Calculated properties

Calculations on ordered CaS0.5Te0.5 (space group P4/mmm, tetragonal) with vdW-DF-C09 yield a V/N of 27 A^3/atom. With r2SCAN+rVV10, we obtain for Sr2N2Cl (space group C2/c, monoclinic) ((001) plane strained biaxially by -2%) a V/N of 19 A^3/atom. With r2SCAN-L, we obtain for ordered TaMo1.5W0.5 (space group Cmmm, orthorhombic) a V/N of 17 A^3/atom. With PET-MAD-S 1.6 (machine-learned potential), we obtain for Co2RhNi3Mg6 (space group Immm, orthorhombic) ((001) plane strained biaxially by +2%) a V/N of 14 A^3/atom. With HSEsol, we obtain for ordered BaSn0.5Ge0.5 (space group Amm2, orthorhombic) ((001) plane strained biaxially by +1.5%) a V/N of 36 A^3/atom. Calculations on SNF (space group P-42_1c, tetragonal) with rVV10 yield a V/N of 15 A^3/atom. Calculations on KLi2P (space group Pmmn, orthorhombic) with HSE yield a V/N of 22 A^3/atom. Calculations on TaVPt2Al2 (space group P-4m2, tetragonal) with optB88-vdW yield a V/N of 18 A^3/atom. With r²SCAN, we obtain for CoSi (space group Pnma, orthorhombic) ((001) plane strained biaxially by -2.4%) a V/N of 11 A^3/atom. With r²SCAN, we obtain for AlGa3CO4 (space group Cc, monoclinic) a V/N of 13 A^3/atom. Calculations on HfZr2PbO8 (space group I-42m) (at 10 GPa) with GGA-PBEsol yield a V/N of 11 A^3/atom. With HSE, we obtain for CdSnGe2As4 (space group I-4, tetragonal) a V/N of 27 A^3/atom. With r2SCAN+rVV10, we obtain for La2CoGe (space group R3m, rhombohedral) a V/N of 29 A^3/atom. With r²SCAN, we obtain for Al3W2Mo (space group P2/m, monoclinic) a V/N of 15 A^3/atom. Calculations on Ca6Se3O2 (space group C2/m, monoclinic) ((001) plane strained biaxially by +1%) with PET-MAD-S 1.6 (machine-learned potential) yield a V/N of 23 A^3/atom. With r²SCAN, we obtain for Ni2AuPb (space group P4/mmm) a V/N of 15 A^3/atom.